SnMoO₄ (space group #109)
functional: WC
magnetic moment: 0.32 μB/atom